First-principles data

Within r2SCAN-D4//ωB97X-D3(BJ), the gas-phase dissociative ionization e⁻ + GeH2Ph → GeHPh + H⁺ + 2 e⁻ (remark: not checked against measurements) is found to have a thermochemical onset at 0 K of 16.05 eV.
Within ωB97M-V//ωB97X-D3(BJ), the reaction Se(SH)(g) + e⁻ → Se⁻(g) + SH(g) (remark: not checked against measurements) is found to have a thermochemical onset at 0 K of 0.70 eV.
Within B2GP-PLYP-D3(BJ)//ωB97X-D3(BJ), the gas-phase dissociative electron attachment e⁻ + tBuCOOH → (CH3)3CCO2 + H⁻ (parent molecule: pivalic acid) (remark: not checked against measurements) is found to have a thermochemical onset at 0 K of 4.01 eV.
Within PBE0-D3(BJ)//ωB97X-D3(BJ), H atom elimination from SbHCl₂ upon gas-phase electron capture to leave the SbCl₂⁻ anion (remark: not checked against measurements; a ground state's spin is unsure) is found to have a thermochemical onset at 0 K of 0.71 eV.
Within r2SCAN-D4//ωB97X-D3(BJ), the gas-phase dissociative ionization e⁻ + In(acac)3 → In(acac)2 + acac⁺ (rearranged) + 2 e⁻ (acac: acetylacetonato) (remark: not checked against measurements) is found to have a thermochemical onset at 0 K of 12.19 eV.
Within r2SCAN-D4//ωB97X-D3(BJ), the gas-phase dissociative electron attachment e⁻ + imidazole → C3H3N2 (SMILES C1=CN=C[N]1) + H⁻ (remark: not checked against measurements) is found to have a thermochemical onset at 0 K of 3.29 eV.
Within B2GP-PLYP-D3(BJ)//ωB97X-D3(BJ), the gas-phase dissociative electron attachment e⁻ + ZnEtF → ZnF + C2H5⁻ (remark: not checked against measurements) is found to have a thermochemical onset at 0 K of 3.28 eV.
Cl atom elimination from SiCl₃(NSi₂H₆) upon gas-phase electron capture to leave the SiCl₂(NSi₂H₆)⁻ anion was studied in B2GP-PLYP-D3(BJ)//ωB97X-D3(BJ) (remark: not checked against measurements), where its thermochemical onset at 0 K equals 2.16 eV.
the gas-phase dissociative electron attachment e⁻ + GeHMeCl → GeHCl + CH3⁻ was studied in B2GP-PLYP-D3(BJ)//ωB97X-D3(BJ) (remark: not checked against measurements), where its thermochemical onset at 0 K equals 1.81 eV.
Within B2GP-PLYP-D3(BJ)//ωB97X-D3(BJ), the gas-phase dissociative ionization e⁻ + MoO → Mo + O⁺ + 2 e⁻ (remark: not checked against measurements) is found to have a thermochemical onset at 0 K of 19.10 eV.
the gas-phase dissociative electron attachment e⁻ + WO2H(OiPr) → W(O)H(OiPr)⁻ + O was studied in B2GP-PLYP-D3(BJ)//ωB97X-D3(BJ) (remark: not checked against measurements), where its thermochemical onset at 0 K equals 6.61 eV.
Within PBE0-D3(BJ)//ωB97X-D3(BJ), the gas-phase dissociative electron attachment e⁻ + Hmmp → CH3OCHC(CH3)2OH + H⁻ (parent molecule: 1-methoxy-2-methyl-2-propanol) (remark: not checked against measurements) is found to have a thermochemical onset at 0 K of 3.32 eV.
the gas-phase dissociative electron attachment e⁻ + C2HF5 → CF3⁻ + CHF2 (parent molecule: pentafluoroethane) was studied in r2SCAN-D4//ωB97X-D3(BJ) (remark: not checked against measurements), where its thermochemical onset at 0 K equals 2.21 eV.
Within PBE0-D3(BJ)//ωB97X-D3(BJ), the gas-phase dissociative ionization e⁻ + Rh(MeCp)(C2H4) → Rh(C2H4) + MeCp⁺ + 2 e⁻ (remark: not checked against measurements; a ground state's spin is unsure) is found to have a thermochemical onset at 0 K of 11.04 eV.
Within B2GP-PLYP-D3(BJ)//ωB97X-D3(BJ), O atom elimination from MoO₂F₂ upon gas-phase electron capture to leave the MoOF₂⁻ anion (remark: not checked against measurements) is found to have a thermochemical onset at 0 K of 4.96 eV.
the gas-phase dissociative ionization e⁻ + SbCl2(OMe) → SbCl(OMe) + Cl⁺ + 2 e⁻ was studied in CCSD(T)//ωB97X-D3(BJ) (remark: not checked against measurements), where its thermochemical onset at 0 K equals 16.47 eV.
the gas-phase dissociative electron attachment e⁻ + AcOEt → OAc⁻ + C2H5 (parent molecule: ethyl acetate) was studied in ωB97M-V//ωB97X-D3(BJ) (remark: not checked against measurements), where its thermochemical onset at 0 K equals 0.60 eV.
Within B2GP-PLYP-D3(BJ)//ωB97X-D3(BJ), the gas-phase dissociative electron attachment e⁻ + Ti(NMe2)2(OH) → Ti(NMe2)(OH) + NMe2⁻ (remark: not checked against measurements) is found to have a thermochemical onset at 0 K of 3.16 eV.
the gas-phase dissociative ionization e⁻ + MoO(Me-amd) → MoO⁺ + Me-amd + 2 e⁻ (Me-amd: N,N'-dimethylacetamidinato) was studied in CCSD(T)//ωB97X-D3(BJ) (remark: not checked against measurements; some of this molecule's thresholds have a large triples correction; a ground state's spin is unsure), where its thermochemical onset at 0 K equals 12.11 eV.
Within B2GP-PLYP-D3(BJ)//ωB97X-D3(BJ), the gas-phase ion-pair formation e⁻ + SiBr(OMe)2 → SiBr(OMe)⁻ + OCH3⁺ (rearranged) + e⁻ (remark: not checked against measurements) is found to have a thermochemical onset at 0 K of 9.54 eV.
the gas-phase dissociative electron attachment e⁻ + SnH2(C2H4) → SnH2⁻ + C2H4 was studied in CCSD(T)//ωB97X-D3(BJ) (remark: not checked against measurements), where its thermochemical onset at 0 K equals -0.67 eV.
Within r2SCAN-D4//ωB97X-D3(BJ), the formation of the CO⁺/Fe(C₄H₆)(CO)₂⁻ ion pair in electron collisions with free Fe(C₄H₆)(CO)₃ molecules (ligand: butadiene) (remark: not checked against measurements; the double hybrid and the other functionals disagree) is found to have a thermochemical onset at 0 K of 14.06 eV.
Within CCSD(T)//ωB97X-D3(BJ), Cl atom elimination from CClBr₃ upon gas-phase electron capture to leave the CBr₃⁻ anion (remark: not checked against measurements) is found to have a thermochemical onset at 0 K of 0.51 eV.
the fragmentation of an isolated MoBr(CO)₃ molecule into MoBr(CO)₂⁻ and CO upon electron attachment was studied in PBE0-D3(BJ)//ωB97X-D3(BJ) (remark: not checked against measurements), where its thermochemical onset at 0 K equals -0.49 eV.